Simulation summary

ferrous sulfite [#148], T = 300 K | r2SCAN+U | frequency below which heat is carried in 100 nm grains (50%) 55 cm-1 | frequency below which heat is carried in 100 nm grains (90%) 163 cm-1